Calculated properties

According to r2SCAN meta-GGA, MgRh2Al (space group No. 123) has a d_NN(Mg–Rh) of 2.62 Å and a d_NN(Rh–Al) of 2.62 Å. According to r2SCAN meta-GGA, K2ZnSiO4 (space group No. 29) has a calculated E_gap of 4.32 eV. At the r2SCAN meta-GGA level, LaYMg (space group No. 63) shows a d_NN(Y–Mg) of 3.32 Å and a d_NN(La–Mg) of 3.40 Å. At the r²SCAN+rVV10 level, Tl3Pu3SnS8 (space group R-3m) shows a d_NN(Sn–S) of 2.64 Å, a d_NN(Pu–S) of 2.77 Å and a d_NN(Tl–S) of 3.22 Å. According to r2SCAN meta-GGA, CeNiSnH (space group No. 62) has a D(E_F) with spin-orbit interaction of 0.56 per eV per atom. According to r2SCAN meta-GGA, Sc2ZnAl (space group Fm-3m) has an imaginary part of the dielectric constant due to interband transitions at 3 eV of 12 and an imaginary part of the dielectric constant due to interband transitions at 5 eV of 7.2. According to r²SCAN shifted to the HSE06 gap, Cs4(O2)6Cl (space group No. 204) has a linear absorption coefficient (direct transitions, 589 nm) of 0.00 per μm and an ideal solar cell efficiency for a 0.5 μm thick absorber with direct absorption only of 22.0 %. At the r2SCAN meta-GGA level, RbAu4Ga4 (space group No. 87) shows a mean Bader atomic volume of rubidium of 27.0 Å^3, a mean Bader atomic volume of gold of 27.0 Å^3 and a mean Bader atomic volume of gallium of 14.8 Å^3.